[GGA-PBEsol] SrPd4Ag (F-43m, no. 216), neutral vacant Pd site (Va_Pd), calculated in a cell of 24 atoms: density of states within about 0.4 eV of the Fermi level = 0.649 states/eV per atom
[N12] HfSnS2Te2 (P3m1, no. 156), neutral Te antisite on the S site (Te_S) (next to 3 Hf), calculated in a cell of 24 atoms: density of states within about 0.4 eV of the Fermi level = 0.264 states/eV per atom
[LDA] Hf6NiSe2 (P31m, no. 157): density of states within about 0.4 eV of the Fermi level = 0.636 states/eV per atom
[GGA-PBEsol] A15 V3Au (Pm-3n), Fe substituting for V, 1 in 24: density of states within about 0.4 eV of the Fermi level = 1.361 states/eV per atom, spin polarisation near the Fermi level = -2.55 %, largest spin moment on one atom = 1.504 μB
[r²SCAN] Sr2CuO3 (Immm, no. 71), substitutional C on the O site (C_O) (next to 2 Cu), 16.7% C substitution: density of states within about 0.4 eV of the Fermi level = 0.278 states/eV per atom
[GGA-PBEsol] MgAg12Sn3 (P4/mmm, no. 123), neutral vacant Ag site (Va_Ag) (site 1 of 5), calculated in a cell of 32 atoms: density of states within about 0.4 eV of the Fermi level = 0.326 states/eV per atom
[HISS] La5Ir2Sn (Fmmm, no. 69), neutral native Sn interstitial (Sn_i), calculated in a cell of 32 atoms: density of states within about 0.4 eV of the Fermi level = 0.636 states/eV per atom
[r2SCAN+rVV10] Mo2V2S5Se3 (Pm, no. 6), neutral vacant vanadium site (Va_V) (next to 1 S and 5 Se), calculated in a cell of 24 atoms (remark: doubtful: the cell, or its vacuum, may be too small for this result): density of states within about 0.4 eV of the Fermi level = 0.354 states/eV per atom
[GFN1-xTB (tight binding)] ZrMoS4 (P-3m1, no. 164), neutral native S interstitial (S_i), calculated in a cell of 48 atoms (remark: doubtful: the cells may differ in a second way, such as a distortion that only some of them made, so their differences needn't come from the stated change): density of states within about 0.4 eV of the Fermi level = 0.501 states/eV per atom
[r²SCAN] Ti3N (P6322) (remark: doubtful: the average over energy may be far from the value at the Fermi level itself, and can even change the other way): density of states within about 0.4 eV of the Fermi level = 0.639 states/eV per atom
[r2SCAN+rVV10] Au3In4Sb2 (P3m1, no. 156), substitutional Ni on the Au site (Ni_Au) (next to 7 In and 1 Sb), 1 in every 12 substituted: density of states within about 0.4 eV of the Fermi level = 0.331 states/eV per atom
[GGA-PBEsol] ScZr4In (C2/m, no. 12), substitutional Hf on the Sc site (Hf_Sc), 1 in every 6 substituted: density of states within about 0.4 eV of the Fermi level = 1.178 states/eV per atom